Calculated properties

Within PBEsol+SOC, a two-dimensional structure of GeSeTe (remark: doubtful) is found to have a work function φ of 5.11 eV.

Within non-SCC DFTB+LJ (tight binding), C30H32N2O2 (P-1, No. 2) is found to have a calculated smallest valence-to-conduction band gap at the same k-point of 1.202 eV.

Within PBEsol, TaFe7 (Fm-3m, No. 225) (using the TaPd7 cell parameters) is found to have a D(E) averaged from about 0.2 eV below to about 0.2 eV above EF of 1.271 states/eV per atom, a spin polarization around the Fermi energy of -86.61 % and a maximum atom-resolved spin moment of 2.967 μ_B.

Sn5Ge2C3 (R3m) was studied in r²SCAN, where its D(E) averaged from about 0.2 eV below to about 0.2 eV above EF equals 0.193 states/eV per atom.

When Kr (solid, Fm-3m) is measured, the electron mass is 0.5 m_e (from Wannier series of methyl iodide impurity, impurity absorption spectra). Kr (Fm-3m, No. 225) was studied in rSCAN, where its electron effective mass m* equals 0.52 mₑ.

A two-dimensional structure of TiSSe (in-plane uniaxial ε = +4%, ⊥ shortest lattice translation) was studied in PBEsol, where its frequency of the lowest Γ-point optical mode (negative values denote imaginary frequencies) equals 135.7 cm^-1.

CAl4Cl6O (R3m) (at 1 GPa) was studied in HSE06+D3, where its volume per atom equals 25.2 Å^3/atom.

As measured, SnPS3 (monoclinic, first modification) has a density of 3.55 g/cm³ (X-ray density). Within r2SCAN+rVV10, SnPS3 (R-3, No. 148) is found to have a unit-cell parameter a of 6.583 Å, a c-axis lattice parameter of 19.16 Å, a ρ of 3.407 g/cm^3 and an average distance from each atom to its closest neighbor of 2.205 Å.

Within HSE06, Rb2CaSe2O8 (R-3m) (-2.25% biaxial strain in the (0001) plane) is found to have a calculated smallest valence-to-conduction band gap at the same k-point of 6.072 eV, a harmonic average of the effective mass of holes over crystal directions of 4.719 mₑ, a strain energy of 5.160 meV atom⁻¹ and a direction-averaged in-plane stress σip (positive for tension) of -2.162 GPa.

C15 NbCo2 (Fd-3m) (-1.2% uniaxial strain along [111]) was studied in HSE06, where its D(E) averaged from about 0.2 eV below to about 0.2 eV above EF equals 0.787 states/eV per atom.

Within SevenNet-0+D3(BJ) (machine-learned potential), Mg2Zn3Se5 (Imm2) is found to have a frequency of the lowest Γ-point optical mode (negative values denote imaginary frequencies) of 48.31 cm^-1.

Within PBEsol, MgVH6 (R-3m, No. 166) is found to have a volume per atom of 6.6 Å^3/atom.

Within SOGGA, Sn3SeTe2 (C2/c, No. 15) (-2.4% isotropic strain within the (001) plane) is found to have a strain energy of 6.393 meV atom⁻¹ and a direction-averaged in-plane stress σip (positive for tension) of -1.352 GPa.

Within HSE06, InSbP2O8 (C2/m, No. 12) is found to have a mean Sb-site bond distance (CN = 6) of 1.956 Å.

Within TASK, VRu7 (P-6m2, No. 187) is found to have a D(E) averaged from about 0.2 eV below to about 0.2 eV above EF of 0.937 states/eV per atom.

YHf2Al4 (I4/mmm, No. 139) was studied in MACE-MPA-0 (machine-learned potential), where its volume per atom equals 19.8 Å^3/atom.